First-principles data

tetragonal Ta5W4Al (space group P4/mmm) by HSE06 => B_0 236 GPa
tetragonal Ta5Cr3 (space group P4/mmm) by PBEsol => B_0 226 GPa